DFT results

* Hf2TiC2 [Fddd, #70]: r²SCAN+rVV10 K_0 180 GPa
* Ag2CdGeTeSe3 [P1, #1]: r²SCAN+rVV10 net magnetization 0.0 μ_B/atom
* aluminum arsenite (AlAsO3) [R-3, #148]: DFT-r2SCAN r2SCAN-calculated ε_inf 3.31
* KTaWO6 [Ima2, #46]: DFT-r2SCAN enthalpy of formation -2.7 eV atom⁻¹
* LaPdCd2 [Cmcm, #63]: DFT-r2SCAN ρ_calc 8.40 g/cm³, decomposition energy ΔE_d (compound minus competing phases) -54 meV/atom, E_coh 3.18 eV atom⁻¹, total density of states (TDOS) at E_F 0.41 per eV per atom
* BaPdGa [P213, #198]: DFT-r2SCAN net magnetization 0.0 μ_B/atom
* RhSiTe [Pbca]: DFT-r2SCAN theoretical E_gap 0.3 eV
* Mg2GeSiN4 [I-42m]: DFT-HSE06 enthalpy of formation -0.8 eV atom⁻¹
* Zr3SnN2 [P63/mmc, #194]: DFT-r2SCAN ρ_calc 7.54 g/cm³, E_coh 6.44 eV atom⁻¹, total density of states (TDOS) at E_F 0.287 per eV per atom
* Ni12Pt2Si7 [P-6, #174]: DFT-r2SCAN modulus of elasticity in shear 66 GPa, Young modulus 180 GPa
* SrZn2O3 [Cmc21, #36]: HSEsol theoretical smallest direct band-gap energy E_g,dir 3.29 eV, ρ_calc 5.33 g/cm³, decomposition energy ΔE_d (compound minus competing phases) 20 meV/atom
* Zr2SiAs3 [Pmn21]: DFT-r2SCAN net magnetization 0.0 μ_B/atom
* Hf2NbTe2 [I4/mmm, #139]: r²SCAN+rVV10 enthalpy of formation -0.7 eV atom⁻¹
* Sr8AlHf7N16 [C2/m, #12]: r²SCANh mean atomic volume 14 Å^3/atom
* ZB indium phosphide: the study of doping limits (r²SCAN, against HSE06's band edges) n-type Fermi-level pinning position below the conduction band edge -0.95 eV, p-type pinning energy relative to the VBM -0.42 eV
* Ruddlesden-Popper barium orthoplumbate [I4/mmm, #139]: derived from r²SCAN+rVV10, and from the RPA on the lowest face (on RPBE's orbitals, with r²SCAN+rVV10's relaxation) Griffith critical stress intensity factor from the random-phase approximation 0.419 MPa √m
* Cu3NbTe4 [I-42m, #121]: DFT-HSE06 theoretical smallest direct band-gap energy E_g,dir 0.82 eV, theoretical E_gap with SO coupling 0.35 eV
* Pt2Au3 [R-3m], (0001) surface, slab: large: DFT-r2SCAN DFT-r2SCAN CO adsorption energy -0.497 eV
* ScWN3 [R3c, #161]: r²SCANh net magnetization 0.0 μ_B/atom
* barium carbonate (BaCO3) [R3m, #160], (11-20)-oriented surface: DFT-r2SCAN E_surf 0.5 J/m²
* Sr3CaHf4O12 [Pm]: DFT-r2SCAN mean atomic volume 13 Å^3/atom
* CaZr3O [Cmcm, #63]: DFT-r2SCAN K_0 73 GPa
* BaCrTeO6 [C2, #5], (10-1)-oriented surface: DFT-r2SCAN ionization energy 5.0 eV
* NbBO4 [I41/amd, #141], (101)-oriented surface, slab: large: the study of adsorption in HSE06 (starting from r²SCAN's structures) NH3 adsorption energy (HSE06) -0.81 eV